At the r²SCAN level, tetragonal SrHfO3 in No. 127 (+0.75% uniaxial strain along [110]) shows a volume per atom of 13.7 Å^3/atom. According to GGA-PBE, Cr13In6Ga7 in R-3m has a volume per atom of 16.3 Å^3/atom.